Simulation summary

Within r2SCAN+rVV10, the reaction SiH2Cl2(g) → SiH2Cl* + Cl* (dissociative adsorption) at the two atoms of one dimer (bare Ge and bare Ge) on otherwise hydrogen-covered Si0.5Ge0.5(001)-(2×1) surface, epitaxially strained to the Si lattice parameter (−2.0%) (2.36 nm² supercell) (remark: one random arrangement of the alloy) is found to have a Si-Ge internuclear distance across the new bond in the optimized product structure of 2.37 Å and a Cl-Ge internuclear distance across the new bond in the optimized product structure of 2.19 Å. The reaction SiH2Cl2(g) → SiHCl2* + H* (dissociative adsorption; SiHCl2 goes to the Ge rest atom and H to the Ge adatom) at an adatom and the nearest rest atom (bare Ge and bare Ge) on clean Ge(111)-2×2 with adatoms (1.66 nm² cell) was studied in r2SCAN+rVV10, where its Si-Ge internuclear distance across the new bond in the optimized product structure equals 2.38 Å and its H-Ge internuclear distance across the new bond in the optimized product structure equals 1.61 Å.